DFT results

YBi (Fm-3m), on the lattice of YSb | CHGNet 0.3.0 (machine-learned potential) | shear modulus (Hill average): 14.03 GPa | Young's modulus (Hill average): 39.68 GPa | elastic constant C11: 117.9 GPa | elastic constant C12: 56.57 GPa | elastic constant C44: 7.79 GPa | Poisson's ratio (Hill average): 0.414
MoSTe (R3m) | PBE+D3(BJ) | lattice constant a: 3.328 Å | lattice constant c: 19.13 Å | density: 6.942 g/cm³ | mean distance to the nearest neighbour: 2.516 Å | shortest distance from S to its first shell of neighbours: 2.419 Å | longest distance from S to its first shell of neighbours: 2.419 Å
AlIn<sub>4</sub>GaS<sub>6</sub>, 2D slab | PBEsol (remark: doubtful) | electron affinity: 4.4 eV
TiV2NbO8 (Cmmm), -1.5% uniaxial strain along [100], other dimensions held | PBE | mean distance to the nearest neighbour: 1.954 Å | shortest distance from O to its first shell of neighbours: 1.917 Å | longest distance from O to its first shell of neighbours: 2.004 Å
Pt<sub>2</sub>Bi<sub>3</sub>As (P2<sub>1</sub>) | PBEsol | mean distance from the As site to its 4 nearest neighbours: 2.626 Å
Fe<sub>5</sub>CoB<sub>6</sub> (Amm2) | WC | net moment: 0.5 μB/atom
Lu<sub>2</sub>Si<sub>2</sub>O<sub>7</sub> (C2/m), +1.2% uniaxial strain along [100] | PBEsol (remark: without LO-TO splitting) | top optical phonon: 1068 cm-1
γ′-Fe4C (Pm-3m), +1.5% uniaxial strain along [111] | RPBE | density of states within about 0.2 eV of the Fermi level: 1.072 states/eV per atom | spin polarisation near the Fermi level: -67.52 % | largest spin moment on one atom: 3.057 μB